First-principles data

When an O atom (bonded to 1 Ga and 3 Zn at 1.85 to 2.12 Å) in amorphous InGaZnO4 (cooled at 3 K/ps) (defect-free, quenched sample 7) is calculated with r2SCAN with semicore states (remark: such values missed their lab check; a learned potential made the glass), the C_Q (e²qQ/h) of ¹⁷O is 1.47 MHz.

We ran HSE06 on r2SCAN geometries on an O atom (bonded to 1 In and 3 Zn; 3.12 Å from the defect) at an O vacancy (charge 0; the missing O was bonded to 1 In and 3 Zn; nearest metals In at 1.7 Å, Zn at 1.8 Å, Zn at 1.9 Å, Zn at 2.3 Å and Zn at 3.4 Å) in amorphous In-Zn oxide (In:Zn = 1:3) (remark: such values missed their lab check; a learned potential made the glass; the sign means little, as η is near 1) and found that its C_Q (e²qQ/h) of ¹⁷O is 1.55 MHz.

We ran HSE06 on r2SCAN geometries on an O atom (bonded to 2 In, 1 Ga and 1 Zn; 3.35 Å from the defect) at an O vacancy (charge 0; the missing O was bonded to 2 In and 2 Zn; nearest metals Zn at 1.7 Å, In at 1.7 Å, In at 2.3 Å, Zn at 3.0 Å and Ga at 3.5 Å) in amorphous In-Ga-Zn oxide (In:Ga:Zn = 1:1:2) (remark: such values missed their lab check; a learned potential made the glass; the structure isn't a minimum in HSE06) and found that its C_Q (e²qQ/h) of ¹⁷O is -1.78 MHz.

When an O atom (bonded to 2 Ga and 1 Zn at 1.86 to 1.95 Å) in amorphous Ga-Zn oxide (Ga:Zn = 5:1) (defect-free, quenched sample 1) is calculated with r2SCAN with semicore states (remark: such values missed their lab check; a learned potential made the glass), the C_Q (e²qQ/h) of ¹⁷O is 4.42 MHz.

We ran r²SCAN on an O atom (bonded to 1 In, 1 Ga and 1 Zn; 2.45 Å from the defect) at interstitial H (charge -1; as H on metal; nearest metals Zn at 1.6 Å, In at 2.1 Å, Ga at 2.4 Å, Ga at 3.1 Å and Ga at 3.2 Å) in amorphous In-Ga-Zn-O (In:Ga:Zn = 1:3:2) (remark: such values missed their lab check; a learned potential made the glass; usually not the lowest form at this charge; includes a lasting rearrangement of the glass) and found that its C_Q (e²qQ/h) of ¹⁷O is 5.78 MHz and its EFG asymmetry parameter η is 0.16.

When an O atom (bonded to 1 In and 3 Ga; 2.63 Å from the defect) at interstitial H (charge -1; as a hydroxyl; nearest metals Ga at 2.5 Å, In at 2.5 Å, Ga at 2.6 Å, Ga at 3.0 Å and Ga at 3.0 Å) in amorphous In-Ga-Zn-O (In:Ga:Zn = 2:3:1) is calculated with r²SCAN (remark: such values missed their lab check; a learned potential made the glass; it may ionize in a larger cell; metals trap two of the electrons, and in HSE06 such forms are almost never as stable as charge +1), the C_Q (e²qQ/h) of ¹⁷O is 3.52 MHz and the EFG asymmetry parameter η is 0.82.

We ran HSE06 on r2SCAN geometries on an O atom (bonded to 3 In and 1 Zn; 2.78 Å from the defect) at an O vacancy (charge 0; the missing O was bonded to 3 In and 1 Zn; nearest metals In at 1.8 Å, Zn at 2.4 Å, In at 2.6 Å, In at 2.7 Å and In at 3.0 Å) in In-Zn-O in the amorphous phase (In:Zn at. ratio 5:1) (remark: such values missed their lab check; a learned potential made the glass; it may ionize in a larger cell) and found that its C_Q (e²qQ/h) of ¹⁷O is 4.13 MHz.

We ran LAK on r2SCAN geometries on an O atom (bonded to 2 Ga and 1 Zn at 1.86 to 2.02 Å) in amorphous In-Ga-Zn-O (In:Ga:Zn = 2:2:1) (defect-free, quenched sample 5) (remark: such values missed their lab check; a learned potential made the glass) and found that its C_Q (e²qQ/h) of ¹⁷O is 3.28 MHz.

We ran r2SCAN with semicore states on an O atom (bonded to 1 In and 3 Zn at 1.97 to 2.16 Å) in In-Zn-O in the amorphous phase (In:Zn at. ratio 1:5) (defect-free, quenched sample 1) (remark: such values missed their lab check; a learned potential made the glass) and found that its C_Q (e²qQ/h) of ¹⁷O is -2.68 MHz.

We ran LAK on r2SCAN geometries on an O atom (bonded to 2 Ga and 1 Zn; 2.84 Å from the defect) at an O vacancy holding two H (charge +2; as one H on metal and a hydroxyl; the missing O was bonded to 1 In, 2 Ga and 1 Zn; nearest metals Zn at 1.8 Å, In at 2.0 Å, Ga at 2.4 Å, Ga at 2.8 Å and Ga at 3.2 Å) in amorphous In-Ga-Zn-O (In:Ga:Zn = 1:2:1) (remark: such values missed their lab check; a learned potential made the glass; includes a lasting rearrangement of the glass) and found that its C_Q (e²qQ/h) of ¹⁷O is 5.42 MHz.

When an O atom (bonded to 1 In and 2 Ga; 2.71 Å from the defect) at an O vacancy holding one H (charge +1; as H on metal; the missing O was bonded to 4 Ga; nearest metals Ga at 1.8 Å, Ga at 2.0 Å, Ga at 2.2 Å, Ga at 2.2 Å and Ga at 3.3 Å) in amorphous In-Ga oxide (In:Ga = 1:2) is calculated with LAK on r2SCAN geometries (remark: such values missed their lab check; a learned potential made the glass), the C_Q (e²qQ/h) of ¹⁷O is 4.54 MHz.

When an O atom (bonded to 4 In at 2.05 to 2.20 Å) in amorphous In2O3 (defect-free, quenched sample 1) is calculated with LAK on r2SCAN geometries (remark: such values missed their lab check; a learned potential made the glass), the C_Q (e²qQ/h) of ¹⁷O is 2.92 MHz.

When an O atom (bonded to 2 In and 2 Zn at 1.95 to 2.48 Å) in In-Zn-O in the amorphous phase (In:Zn at. ratio 1:1) (defect-free, quenched sample 3) is calculated with HSE06 on r2SCAN geometries (remark: such values missed their lab check; a learned potential made the glass), the C_Q (e²qQ/h) of ¹⁷O is 6.01 MHz.

We ran LAK on r2SCAN geometries on an O atom (bonded to 1 In and 3 Zn; 3.27 Å from the defect) at an O vacancy (charge 0; the missing O was bonded to 4 Zn; nearest metals Zn at 1.5 Å, Zn at 1.8 Å, Zn at 1.9 Å, Zn at 3.2 Å and Zn at 3.3 Å) in amorphous In-Ga-Zn-O (In:Ga:Zn = 1:1:4) (remark: such values missed their lab check; a learned potential made the glass) and found that its C_Q (e²qQ/h) of ¹⁷O is -1.73 MHz.

When an O atom (bonded to 4 Zn at 1.91 to 2.03 Å) in amorphous Ga-Zn oxide (Ga:Zn = 1:5) (defect-free, quenched sample 2) is calculated with LAK on r2SCAN geometries (remark: such values missed their lab check; a learned potential made the glass), the C_Q (e²qQ/h) of ¹⁷O is 1.95 MHz.

We ran HSE06 on r2SCAN geometries on an O atom (bonded to 1 In, 2 Ga and 1 Zn; to 2 Ga and 1 Zn without the defect; 2.78 Å from the defect) at interstitial H (charge -1; as a hydroxyl; nearest metals Ga at 2.4 Å, Zn at 2.6 Å, In at 2.7 Å, Ga at 2.8 Å and In at 2.9 Å) in amorphous In-Ga-Zn-O (In:Ga:Zn = 3:2:1) (remark: such values missed their lab check; a learned potential made the glass; it may ionize in a larger cell; metals trap two of the electrons, and in HSE06 such forms are almost never as stable as charge +1; the sign means little, as η is near 1) and found that its C_Q (e²qQ/h) of ¹⁷O is 2.96 MHz.

When an O atom (bonded to 3 In and 1 Zn; 3.76 Å from the defect) at interstitial H (charge -1; as a hydroxyl; nearest metals Zn at 2.5 Å, Zn at 2.5 Å, Zn at 2.6 Å, In at 2.7 Å and In at 2.7 Å) in amorphous In-Ga-Zn oxide (In:Ga:Zn = 2:1:3) is calculated with LAK on r2SCAN geometries (remark: such values missed their lab check; a learned potential made the glass; metals trap two of the electrons, and in HSE06 such forms are almost never as stable as charge +1; includes a lasting rearrangement of the glass; the sign means little, as η is near 1), the C_Q (e²qQ/h) of ¹⁷O is -2.49 MHz.

We ran HSE06 on r2SCAN geometries on an O atom (bonded to 2 In and 1 Zn; to 3 In and 1 Zn without the defect; 3.84 Å from the defect) at interstitial H (charge -1; as a hydroxyl; nearest metals Zn at 2.4 Å, Ga at 2.9 Å, In at 2.9 Å, In at 2.9 Å and In at 3.0 Å) in amorphous In-Ga-Zn-O (In:Ga:Zn = 2:1:1) (remark: such values missed their lab check; a learned potential made the glass; it may ionize in a larger cell; metals trap two of the electrons, and in HSE06 such forms are almost never as stable as charge +1; the sign means little, as η is near 1) and found that its C_Q (e²qQ/h) of ¹⁷O is -3.16 MHz.

We ran HSE06 on r2SCAN geometries on an O atom (bonded to 1 In and 2 Ga; to 2 In and 1 Ga without the defect; 3.26 Å from the defect) at an O vacancy holding one H (charge +1; as H on metal; the missing O was bonded to 2 In and 1 Ga; nearest metals Ga at 1.6 Å, In at 2.1 Å, In at 2.9 Å, In at 3.1 Å and Ga at 3.2 Å) in amorphous In-Ga-Zn-O (In:Ga:Zn = 4:2:3) (remark: such values missed their lab check; a learned potential made the glass) and found that its C_Q (e²qQ/h) of ¹⁷O is 4.91 MHz.

We ran r²SCAN on an O atom (bonded to 3 Ga and 1 Zn; 3.72 Å from the defect) at interstitial H (charge -1; as a hydroxyl; nearest metals Zn at 2.6 Å, Zn at 2.6 Å, Zn at 2.6 Å, Zn at 2.7 Å and Zn at 2.7 Å) in Ga-Zn-O in the amorphous phase (Ga:Zn at. ratio 2:1) (remark: such values missed their lab check; a learned potential made the glass; metals trap two of the electrons, and in HSE06 such forms are almost never as stable as charge +1; includes a lasting rearrangement of the glass) and found that its C_Q (e²qQ/h) of ¹⁷O is -1.83 MHz and its EFG asymmetry parameter η is 0.56.

We ran LAK on r2SCAN geometries on an O atom (bonded to 4 In; 2.70 Å from the defect) at an O vacancy (charge +2; the missing O was bonded to 3 In; nearest metals In at 2.3 Å, In at 2.5 Å, In at 2.6 Å, In at 2.6 Å and Ga at 3.5 Å) in amorphous In-Ga oxide (In:Ga = 3:1) (remark: such values missed their lab check; a learned potential made the glass) and found that its C_Q (e²qQ/h) of ¹⁷O is 3.99 MHz.

When an O atom (of a hydroxyl; neighbours Zn at 1.94 Å (which has 4 O), In at 2.13 Å (6 O), In at 2.31 Å (5 O); H at 1.046 Å; 1.05 Å from the defect) at interstitial H (charge +1; as a hydroxyl; nearest metals Zn at 2.3 Å, Zn at 2.4 Å, In at 2.6 Å, In at 2.6 Å and In at 2.8 Å) in amorphous In-Ga-Zn-O (In:Ga:Zn = 3:1:2) is calculated with r²SCAN (remark: such values missed their lab check; a learned potential made the glass), the C_Q (e²qQ/h) of ¹⁷O is -2.44 MHz and the EFG asymmetry parameter η is 0.62.

When an O atom (neighbours Zn at 1.95 Å (which has 4 O), In at 2.13 Å (4 O), In at 2.17 Å (5 O), In at 2.29 Å (5 O); 2.46 Å from the defect) at an O vacancy holding one H (charge +1; as H on metal; the missing O was bonded to 3 In; nearest metals In at 1.8 Å, In at 2.2 Å, In at 2.3 Å, In at 3.2 Å and In at 3.6 Å) in amorphous In-Ga-Zn-O (In:Ga:Zn = 10:1:1) is calculated with HSE06 on r2SCAN geometries (remark: such values missed their lab check; a learned potential made the glass), the C_Q (e²qQ/h) of ¹⁷O is 2.16 MHz and the EFG asymmetry parameter η is 0.17.

We ran r²SCAN on an O atom (bonded to 2 In and 2 Zn; 3.39 Å from the defect) at an O vacancy holding one H (charge +1; as H on metal; the missing O was bonded to 2 In and 2 Zn; nearest metals Zn at 2.0 Å, Zn at 2.1 Å, In at 2.1 Å, In at 2.4 Å and Zn at 3.4 Å) in In-Zn-O in the amorphous phase (In:Zn at. ratio 1:2) (remark: such values missed their lab check; a learned potential made the glass) and found that its C_Q (e²qQ/h) of ¹⁷O is -3.56 MHz and its EFG asymmetry parameter η is 0.55.